First-principles data

SrMn3(PO4)3 (Imma, No. 74) | r2SCAN+U | distance between the nearest phosphorus and oxygen atoms 1.52 Å | distance between the nearest manganese and oxygen atoms 1.94 Å | distance between the nearest strontium and oxygen atoms 2.66 Å
CaHgO2 (R-3m, No. 166) | r2SCAN | distance between the nearest mercury and oxygen atoms 1.97 Å | distance between the nearest calcium and oxygen atoms 2.36 Å
Mo3P (I-42m) | r2SCAN | distance between the nearest molybdenum and phosphorus atoms 2.44 Å
PdGaF6 (P-1, No. 2) | r2SCAN | distance between the nearest gallium and fluorine atoms 1.83 Å | distance between the nearest palladium and fluorine atoms 1.96 Å